Calculated properties

(101)-oriented PdRh4Ti5 surface (P4/mmm), 11.5 Å thick film
functional: HISS
calculated energy gap: 0.00 eV